Calculations on a V_O + NH complex near the a-SiO$_{2}$/a-InGaZnO$_{4}$ interface (1.3 angstroms inside the InGaZnO$_{4}$ (amorphous) from interface 1) with TASK (remark: one site in one model; one charge is only metastable; the glass itself may hold the carrier; includes a wider rearrangement of the stack; the same calculation in HSE06 missed its lab check) yield a thermodynamic charge-state transition energy (+1/0) measured from the valence band top of amorphous InGaZnO$_{4}$ of -0.14 eV.
Calculations on Al_Ga-F complex near the a-Al$_{2}$O$_{3}$/a-InGaZnO$_{4}$ interface (0.4 angstroms inside the InGaZnO$_{4}$ (amorphous) from interface 1) with HISS (remark: one site in one model; a metastable level in HSE06; includes a wider rearrangement of the stack; the same calculation in HSE06 missed its lab check) yield a thermodynamic charge-state transition energy (0/-1) measured from the valence band top of amorphous InGaZnO$_{4}$ of 1.13 eV.